Calculated properties

PtSSe, two-dimensional crystal, two layers, parallel, S over Se by r2SCAN → calculated minimum direct band gap 1.159 eV
LaCoNiGe2 (space group No. 129), 1 + 1 superlattice by PET-OMat-S (machine-learned potential) → G_Hill 41.44 GPa, VRH-averaged elastic modulus E 109.6 GPa, Poisson's ratio νH in the Hill approximation 0.323, polycrystalline longitudinal elastic wave velocity vl 4.544 km/s, polycrystalline transverse sound velocity 2.326 km/s, Debye temperature derived from elastic moduli 299.2 K